Simulation summary

Q: What does DFT (r2SCAN) give for CaPd2Pt2Ag [Imm2]?
A: The lowest optical-branch frequency at the BZ center (negative for an imaginary mode) is 61.58 1/cm.

Task: estimate the hybrid DFT (HSE06) result for ZrTiAg [I4mm] (uniaxial [100] strain of +2%, laterally clamped).
Answer: lowest optical-branch frequency at the BZ center (negative for an imaginary mode) 119.0 1/cm

Task: estimate the PET-OMAD-S+D3(BJ) (machine-learned potential) result for In2SSe2 [R-3m].
Answer: lowest optical-branch frequency at the BZ center (negative for an imaginary mode) -67.80 1/cm

Task: estimate the DFT-PBEsol result for GeSn [Pmna] (remark: metallic, and in good metals electrons carry most of the heat; the lattice part leaves out scattering by electrons, so may be too high).
Answer: lowest optical-branch frequency at the BZ center (negative for an imaginary mode) 33.18 1/cm, Tr(κ_L)/3 at 300 K 9.828 W/(m K) and κ_l,avg (300 K, no isotope scattering) 10.25 W/(m K)

Task: estimate the GFN1-xTB (tight binding) result for Al4P2AsSb [P-42m].
Answer: lowest optical-branch frequency at the BZ center (negative for an imaginary mode) 44.90 1/cm

Task: estimate the PET-MAD-S 1.6 (machine-learned potential) result for Al4NAs2P [P3m1].
Answer: lowest optical-branch frequency at the BZ center (negative for an imaginary mode) 64.97 1/cm

Task: estimate the PET-MAD-S 1.6+D3(BJ) (machine-learned potential) result for ZrSnSSe3 [P3m1] (pressurized to 1.5 GPa).
Answer: lowest optical-branch frequency at the BZ center (negative for an imaginary mode) 29.75 1/cm

Q: What does DFT-PBEsol give for Cd6S5Se [C222]?
A: The lowest optical-branch frequency at the BZ center (negative for an imaginary mode) is 45.63 1/cm.